Simulation summary

We ran r²SCAN on a neutral vanadium antisite on the Ge site (6-fold site) in V$_{10}$Ge$_7$ (P-31m) (34-atom cell, V-rich) and found that its formation enthalpy is 0.6 eV.